Calculated properties

Compound	Method	VBM of the film relative to the substrate [eV]	CBM of the film relative to the substrate [eV]
P4̄m2 HgCdTe₂(001) [zincblende (100)]/Imm2 SrSi₆N₈(100) interface	r²SCAN+rVV10 with HSE06 band edges	1.30	-2.70